Calculated properties

| compound | space group | method | calculated largest energy gap near the Fermi level [eV] | calculated ε(lowest unoccupied) − ε(highest occupied) [eV] |
|---|---|---|---|---|
| La3YO6 | R-3, rhombohedral | HISS | 6.087 | 6.087 |